DFT results

| Formula | Space group | Functional | Width of hyperbolic range [eV] | Mean interband ε2 from 800 to 2500 nm |
|---|---|---|---|---|
| La5In4Al | P4/mmm, tetragonal | r2SCAN meta-GGA | 0.00 | 40 |
| SrPt2Al2 | I4/mmm, tetragonal | r2SCAN meta-GGA | 0.00 | 33 |
| LaSc4In5 | P4/mmm | r2SCAN meta-GGA | 0.00 | 42 |
| YAgIn2 | I4/mmm | r2SCAN meta-GGA | 0.00 | 47 |
| Sc4CuAu3 | R-3m | r2SCAN meta-GGA | 0.00 | 22 |
| LaIn2Ga2 | I4/mmm, tetragonal | r2SCAN meta-GGA | 0.00 | 47 |
| Sc6Ni5Cu | Cmmm, orthorhombic | r2SCAN meta-GGA | 0.00 | 12 |
| BaCa3Mg8 | R3m, rhombohedral | r2SCAN meta-GGA | 0.00 | 41 |
| Y2Rh5Zn5 | Pmmm, orthorhombic | r2SCAN meta-GGA | 0.00 | 42 |
| Nb5Ge | Cmmm, orthorhombic | r2SCAN meta-GGA | 0.00 | 58 |
| Sc4Pt5Ag | P4/mmm, tetragonal | r2SCAN meta-GGA | 0.00 | 24 |
| Ca2Pd3Si2 | C2/m, monoclinic | r2SCAN meta-GGA | 0.25 | 35 |
| MgSn | R-3m, rhombohedral | r2SCAN meta-GGA | 0.81 | 6.6 |
| DyNi4P2 | P42/mnm | r2SCAN meta-GGA | 0.00 | 40 |
| Ni2In2Ga | Immm, orthorhombic | r2SCAN meta-GGA | 0.00 | 16 |
| Ca2Ni3Zn2 | C2/m | r2SCAN meta-GGA | 0.00 | 35 |
| YSc2Ir9 | R-3m, rhombohedral | r2SCAN meta-GGA | 0.00 | 65 |
| ThAu2 | P6/mmm | r2SCAN meta-GGA | 0.00 | 38 |
| In4Sn5 | C2/m, monoclinic | r2SCAN meta-GGA | 0.00 | 67 |
| Y5Ir4Pd | P4/mmm, tetragonal | r2SCAN meta-GGA | 0.00 | 46 |
| Ti2NbMo3 | Imma | r2SCAN meta-GGA | 0.00 | 41 |
| Sr2IrCu3Ge4 | P-4m2, tetragonal | r2SCAN meta-GGA | 0.00 | 34 |
| Sr2MgAu4Si3 | P-4m2, tetragonal | r2SCAN meta-GGA | 0.00 | 21 |
| Sc5Mg4Au | P4/mmm | r2SCAN meta-GGA | 0.00 | 23 |